Computed values

| Formula | Space group | Case | Method | Remark | Result |
|---|---|---|---|---|---|
| 4H polytype of SiC (P6₃mc) with nitrogen substituted for 2.08% of its silicon atoms (1.0×10²¹ dopants per cm³) | - | periodic neutral impurity centers of 3m symmetry, hexagonal site with a first shell of 4 C, pristine r2SCAN lattice vectors, non-SOC calculation | r²SCAN | not checked against measurements; another form is close in energy, and other methods may prefer it; one dopant per cell can't show mixed charge states | number of free carriers per dopant in the host's bands 0.00 |
| Cl_i in a melt-quenched a-InGaZnO4 model, dT/dt = -3 K/ps during the quench | - | at a site where it relaxes in charge state -1 to a chloride ion with one Cl–Zn bond of 2.56 Å and two Cl–In bonds of 2.62 and 3.00 Å, Fermi level at the CBM, relative to ½Cl2 | DD-PBE0 | a learned potential made the glass; not checked against measurements; one site in one model | formation energy (charge -1) -0.94 eV |
| bare C54-phase TiSi2(001) | - | full inhibitor layer of aniline (bound by aniline → C6H6N* + H*), grafting density 4.5 molecules/nm², 1.57 nm² simulation cell | r2SCAN+rVV10 | the full layer is bonded otherwise than a lone molecule; the slab has a lower form | diameter of the widest opening once the most weakly held molecule is removed 1.4 Å; fraction of the surface covered by the molecules' van der Waals spheres 0.98; diameter of the widest opening 0.5 Å; mean height of the molecules' top atoms above the surface 6.7 Å |
| amorphous oxide of In and Zn in the atomic ratio 1:5 | - | O atom (bonded to 1 In and 3 Zn; 4.00 Å from the defect) at an O vacancy (charge +2; the missing O was bonded to 2 In and 2 Zn; nearest metals In at 1.8 Å, Zn at 2.2 Å, Zn at 2.5 Å, In at 2.9 Å and Zn at 3.2 Å) | r²SCAN | such values missed their lab check; a learned potential made the glass | quadrupole coupling C_Q of ¹⁷O 1.26 MHz; field-gradient asymmetry η 0.52 |
| gas-phase reaction SiF(OMe)3 → SiF(OMe)2 + OMe | - | - | ωB97M(2)//PBE0-D3(BJ) | not checked against measurements | bond dissociation enthalpy at 298 K 520.5 kJ/mol |
| elementary step SiCl2I2* + * → SiCl2I* + I* on tetragonal WSi2(112) with Si termination | - | - | r2SCAN+rVV10//rev-vdW-DF2 | not checked against measurements; an adsorbate has partly split | reaction energy (each species adsorbed separately) -0.88 eV |
| amorphous In-Zn oxide (In:Zn = 2:1) | - | In atom (with a share of the trapped electrons; neighbours O at 2.21, 2.21, 2.26, 2.30 and 2.37 Å; nearest metal In at 3.22 Å; 1.79 Å from the defect) at an O vacancy (charge 0; the missing O was bonded to 3 In; nearest metals In at 1.7 Å, In at 1.8 Å, In at 2.8 Å, In at 3.3 Å and In at 3.7 Å) | r²SCAN | a learned potential made the glass | gain of s electrons in the atom's sphere (relative to the same atom without the defect) 0.08 |
| the gas-phase oxidative addition Ru(CH2CHCHCH2)(CO)2 + NH3 → RuH(CH2CHCHCH2)(NH2)(CO)2 | - | - | ωB97X-D3(BJ) | a species has a lower, rearranged form | reaction entropy at 298 K and 1 bar -151.3 J/(mol K); zero-point contribution to the reaction enthalpy 2.9 kJ/mol |
| Re on Mo's site in free-standing monolayer MoS2 (2H) under 2% biaxial compression | - | - | rev-vdW-DF2 | such values missed their lab check | transition level above valence band (+1/0) 1.29 eV; transition level below conduction band (+1/0) 0.52 eV; transition level relative to the vacuum level (+1/0) -4.78 eV; transition level above valence band (0/-1) 1.99 eV; transition level below conduction band (0/-1) -0.18 eV; transition level relative to the vacuum level (0/-1) -4.08 eV |
| isolated neutral He–Ru diatomic system | - | state: lowest found, energy reference: free atoms | scalar-relativistic LDA | not checked against measurements | interaction energy (0.3 Å apart) 786.4 eV; interaction energy (0.35 Å apart) 552.1 eV; interaction energy (0.4 Å apart) 392.2 eV; interaction energy (0.45 Å apart) 282.1 eV; interaction energy (0.5 Å apart) 205.7 eV; interaction energy (0.6 Å apart) 113.8 eV |
| elementary step CH3CH2CH2* + * → CH3CHCH2* + H* on CoSi2(111) with Si termination | - | - | RPBE//rev-vdW-DF2 | not checked against measurements | reaction energy (each species adsorbed separately) 0.82 eV |
| wurtzite AlN with Zn on 33.3% of the cation sites and Ta on 16.7% of the cation sites | - | stress-free, one quasi-random Al24Zn16Ta8N48 cell | HSE06 | the same calculation in r2SCAN+rVV10 missed its lab check | optical permittivity perpendicular to c 5.17; optical permittivity along c 5.52 |
| 2×1-reconstructed Si(001), otherwise H-terminated | - | reaction SiHCl3(g) → SiHCl2* + Cl* (dissociative adsorption) at the two atoms of one dimer (bare Si and bare Si), surface cell area 2.36 nm² | r2SCAN+rVV10 | - | Si-Si distance at the transition state (a bond that the reaction forms) 3.09 Å; Cl-Si distance at the transition state (a bond that the reaction forms) 2.42 Å; Si-Cl distance at the transition state (a bond that the reaction breaks) 2.16 Å; lower bound on the transition state's imaginary frequency 98 cm-1 |
| Si dangling bond (backed by three N) near the interface of SiO2 on Si3N4 | - | distance from interface 1 into the amorphous Si3N4: 2.0 Å | HSE06 | one site in one model; this method missed its lab check | vertical level above valence band of amorphous Si3N4 (charge +1 to 0) 3.02 eV; relaxation energy after the vertical transition (charge +1 to 0) 1.92 eV; vertical level above valence band of amorphous Si3N4 (charge 0 to +1) -0.23 eV; relaxation energy after the vertical transition (charge 0 to +1) 1.34 eV; mass-weighted displacement ΔQ between the charge states (+1/0) 2.5 amu^½ Å |
| reaction of adsorbed SiCl with adsorbed H to give adsorbed HCl and adsorbed Si on the (111) surface of NiSi terminated by both Ni and Si | - | - | RPBE//rev-vdW-DF2 | not checked against measurements | reaction energy (each species adsorbed separately) 1.50 eV |
| hexagonal WC (tungsten carbide) | P-6m2 | migration of the hydrogen interstitial, slowest diffusion direction, in the (001) plane, tunneling neglected | RPBE + harmonic transition-state theory on rescaled r2SCAN geometries and vibrations | not checked against measurements | log10 of the diffusivity in m²/s (100 °C) -24.4; log10 of the diffusivity in m²/s (400 °C) -16.1; log10 of the diffusivity in m²/s (800 °C) -12.3; activation energy of diffusion (Arrhenius slope at 400 °C) 1.37 eV; log10 of the diffusion prefactor D0 in m²/s (400 °C) -5.8 |